Computed values

* Nb2PtTe6 in C2/m, no. 12: DFT-r2SCAN (remark: doubtful: it includes the strain energy of another functional's geometry) formation energy -0.47 eV/atom
* WZrO4 in I4_1/amd, no. 141: DFT-r2SCAN formation energy -2.58 eV/atom
* Fe2Co3Ni3B4 in Amm2: MACE-MPA-0 (machine-learned potential) formation energy -0.26 eV/atom
* VNi6Si in P4/mmm: TM (remark: doubtful: it includes the strain energy of another functional's geometry) formation energy -0.38 eV/atom
* BaPb2C2O6F2 in R-3m: SevenNet-l3i5 (machine-learned potential) (remark: doubtful: it includes the strain energy of another functional's geometry) formation energy -1.98 eV/atom
* BiSn2Cu3 in P6_3/mmc, no. 194: DFT-HSE06 (remark: doubtful: it includes the strain energy of another functional's geometry) formation energy 0.04 eV/atom
* ReNaKRbO4 in I-4, no. 82: DFT-r2SCAN formation energy -1.79 eV/atom
* CdIrAlSn in Cmc21: vdW-DF-C09 (remark: doubtful: it includes the strain energy of another functional's geometry) formation energy -0.26 eV/atom
* Sn7MgO8 in Amm2, no. 38: r²SCAN+D3(BJ) formation energy -1.56 eV/atom
* FeHf4 in I4/m, no. 87: PET-OMat-S (machine-learned potential) formation energy -0.07 eV/atom
* B11 AuTi in P4/nmm, no. 129: DFT-r2SCAN formation energy -0.48 eV/atom
* SnNi2Sb in P-6m2, no. 187: DFT-HSE06 (remark: doubtful: it includes the strain energy of another functional's geometry) formation energy -0.33 eV/atom
* Nb2TeSeS2 in Pm, no. 6: r²SCAN+D3(BJ) (remark: doubtful: it includes the strain energy of another functional's geometry) formation energy -0.99 eV/atom
* CdK2GeO4 in I-4, no. 82: SevenNet-0 (machine-learned potential) (remark: doubtful: it relaxed to a cell whose proportions differ from the given one's by over 8%) formation energy -1.63 eV/atom
* PtV11 in Immm, no. 71: r²SCAN+SOC (remark: doubtful: it includes the strain energy of another functional's geometry) formation energy -0.20 eV/atom
* GaSiGe2C3N in Pm, no. 6: RPA@r²SCAN formation energy -0.07 eV/atom
* CuNiZrSi2 in I-4m2, no. 119: r²SCAN+rVV10 formation energy -0.72 eV/atom
* MoPAs in Cmc21: DFT-PBEsol formation energy -0.49 eV/atom
* La2InGa in P4/mmm: DFT-r2SCAN formation energy -0.63 eV/atom
* Ni2Ta2GeSi in Pmc2_1, no. 26: MACE-MPA-0 (machine-learned potential) formation energy -0.57 eV/atom
* HfBa2Se4 in I4/mmm, no. 139: DFT-HSE06 formation energy -1.96 eV/atom
* ZnRh3Nb2 in P4/mmm, no. 123: DFT-PBEsol formation energy -0.44 eV/atom
* NiCuAl3 in R3m: mBEEF (remark: doubtful: it includes the strain energy of another functional's geometry) formation energy -0.28 eV/atom
* Hg8Be2Se6Te3S in C2, no. 5: DFT-PBEsol formation energy -0.21 eV/atom
* U2SbAsSe2 in P2_1/m, no. 11: DFT-r2SCAN formation energy -1.28 eV/atom
* In2ZnPd4Sc in Immm, no. 71: MS1 (remark: doubtful: it includes the strain energy of another functional's geometry) formation energy -0.69 eV/atom
* Au3Y in Pmmn, no. 59: WC formation energy -0.76 eV/atom
* Ba2LuScAu2Te6 in C2/m: DFT-r2SCAN formation energy -1.35 eV/atom
* RbBaHgBi in F-43m: DFT-r2SCAN formation energy -0.73 eV/atom
* K10PdPtAg2O4 in I4/mmm: SCAN (remark: doubtful: it includes the strain energy of another functional's geometry) formation energy -0.78 eV/atom
* Ni2Fe in Cmcm, no. 63: DFT-PBEsol formation energy -0.06 eV/atom
* ZnAu2GeS4 in Pmn2_1, no. 31: DFT-PBEsol formation energy -0.25 eV/atom